Computed values

| Compound | Symmetry | Method | Remark | Density of states within about 0.4 eV of the Fermi level [states/eV per atom] |
|---|---|---|---|---|
| Cu<sub>2</sub>InSn intermetallic | Pmc2<sub>1</sub> | GAM | doubtful: it relaxed to a cell whose proportions differ from the given one's by over 8% | 0.354 |